With PET-OMATPES, in a cluster expansion on structures that the potential relaxed and DFT didn't, we obtain for KNa8V3O3S9 (space group P21) (pair: K Na) a fraction of antisite defects at 1000 K (ML potential cluster expansion) of 88.9 % and an ordering energy from an MLIP-based cluster expansion of -1 meV per atom.
With PET-MAD, in a cluster expansion on structures that the potential relaxed and DFT didn't, we obtain for KBaCu2Sb2 (space group P-3m1) (pair: Ba K) a fraction of antisite defects at 1000 K (ML potential cluster expansion) of 49.9 % and an ordering energy from an MLIP-based cluster expansion of -2 meV per atom.